Within HSE06-D3(BJ)//r²SCAN+rVV10 with a ωB97M-V cluster correction, the etch step (*O)3SiF + HCl(g) → (*O)2SiClF + *OH (HCl breaking the Si-O back bond) on α-cristobalite SiO2(101) with 4.9 F per nm² (1.63 nm² cell) (remark: not checked against measurements) is found to have an adsorption energy before reaction (negative if bound) of -0.20 eV and a reaction energy (from the separated reactants to the product) of 0.80 eV.
Within RPBE//r²SCAN+rVV10, the reaction O-H* + ZnMe2 → O-ZnMe* + CH4 (first ligand exchange) on hydroxylated wurtzite ZnO(0001), OH_br density = 5.6 nm⁻² (br = bridging) (1.08 nm² surface cell) (remark: not checked against measurements; the polar slab has an unscreened field) is found to have an adsorption energy before reaction (negative if bound) of 0.26 eV, a reaction energy (from the separated reactants to the separated products) of -0.99 eV, a reaction energy (from the separated reactants to the adsorbed products, before desorption) of -0.81 eV and a desorption energy of the gaseous product of -0.18 eV.
Within HSE06-D3(BJ)//r²SCAN+rVV10, the etch step (*Ge)2(*SiCl)SiCl + HCl(g) → (*Ge)2SiCl2 + *SiHCl (HCl breaking the Si-Si dimer bond; Ge in place of two of the site's Si neighbours) on Si(100)-(2×1), with one Cl on each dimer atom (1.18 nm² cell) (remark: not checked against measurements) is found to have an adsorption energy before reaction (negative if bound) of -0.17 eV and a reaction energy (from the separated reactants to the product) of -0.13 eV.
The reaction SiH2Cl2(g) → SiHCl2* + H* (dissociative adsorption; SiHCl2 goes to the C atom and H to the Si atom) at an atom of a step's edge and a top atom bonded to it (bare Si and bare C) on otherwise H-covered 4H-SiC(000-1) with bilayer steps (2.62 nm² cell) was studied in rev-vdW-DF2//r²SCAN+rVV10 (remark: not checked against measurements), where its adsorption energy before reaction (negative if bound) equals -0.43 eV and its reaction energy (from the separated reactants to the product) equals -3.13 eV.
Within rev-vdW-DF2//r²SCAN+rVV10, the reaction Hf-N-H* + WF6 → Hf-N-WF5* + HF (next cycle's ligand exchange; following N-H* + HfCl4 → N-HfCl3* + HCl and then N-HfCl3* + NH3 → N-HfCl2(NH2)* + HCl and then N-HfCl2(NH2)* + NH3 → N-HfCl(NH2)2* + HCl and then N-HfCl(NH2)2* + NH3 → N-Hf(NH2)3* + HCl; the grafted Hf is bonded to one N and two NH2 of the surface) on β-Si3N4(0001) surface with 6.0 NH2/nm² and 6.0 NH/nm² (1.50 nm² surface cell) (remark: not checked against measurements) is found to have an adsorption energy before reaction (negative if bound) of -1.43 eV.
The etch step F2(g) → F (on a further Ge and a further Ge) + F (on its neighbour Si), with the surface's Ge-Ge parted (the first reaction of F2 near the Ge-Si back bond of (*Si)2GeF2; once the site has reacted with 1 F2) on Si0.5Ge0.5(100)-(2×1), with one F on each dimer atom (at a site where one Ge atom starts bonded to F at 1.72, F at 1.77, Si at 2.39, Si at 2.40 Å, 1.22 nm² cell) was studied in r²SCAN+rVV10 (remark: not checked against measurements; one random arrangement of the alloy), where its adsorption energy before reaction (negative if bound) equals -0.24 eV and its reaction energy (from the separated reactants to the product) equals -5.41 eV.
The reaction TaCl5 → TaCl4* + Cl* (dissociative adsorption) on unpassivated Ru(0001) surface (1.01 nm² surface cell) was studied in r²SCAN+rVV10 (remark: not checked against measurements), where its adsorption energy before reaction (negative if bound) equals -4.08 eV, its reaction energy (from the separated reactants to the product) equals -4.01 eV and its reaction energy (from the separated reactants to the product, at the best site found) equals -4.80 eV.
Within HSE06-D3(BJ)//r²SCAN+rVV10, the ligand transfer F* + SiHCl(CH3)2 → H* + SiFCl(CH3)2, which hands H to a top Hf atom (originally bonded to 5 F and 1 O) on a-HfO2 with 6.7 F/nm² (1.19 nm² surface cell) (remark: not checked against measurements; one patch of a glass that a learned potential made; the surface is metastable, as it has a lower form) is found to have an adsorption energy before reaction (negative if bound) of -1.18 eV, a reaction energy (from the separated reactants to the separated products) of 0.72 eV, a reaction energy (from the separated reactants to the adsorbed products, before desorption) of 0.27 eV and a desorption energy of the gaseous product of 0.45 eV.
The reaction SiH2Cl2(g) + H* → SiH2Cl* + HCl(g) (exchange with a surface group; the two bonds swap partners) at a surface Ge atom on H-passivated Ge(111) (1.25 nm² surface cell) was studied in HSE06-D3(BJ)//r²SCAN+rVV10 (remark: not checked against measurements), where its adsorption energy before reaction (negative if bound) equals -0.34 eV, its reaction energy (from the separated reactants to the separated products) equals 0.30 eV, its reaction energy (from the separated reactants to the adsorbed products, before desorption) equals 0.04 eV and its desorption energy of the gaseous product equals 0.25 eV.